Simulation summary

Cs3InO3 (space group No. 2) / hybrid DFT (HSE06) / calculated smallest direct gap: 3.64 eV / theoretical density: 5.17 g/cc / energy relative to the most stable decomposition products: 5 meV atom⁻¹
La5LuYSc3Al5SiO23N (space group No. 5) / hybrid DFT (HSE06) / calculated smallest direct gap: 3.57 eV / calculated band gap with SOC: 3.54 eV / theoretical density: 5.34 g/cc / energy relative to the most stable decomposition products: 31 meV atom⁻¹